First-principles data

Within HSE06, an Ir(As) center in BaNi2As2O8 (space group R-3) (1 in 8) is found to have a lattice constant a of 4.968 Å, a lattice constant c of 24.17 Å, a mean distance from the doped site to its 4 nearest neighbours of 1.841 Å and a change in volume per atom of 0.753 %.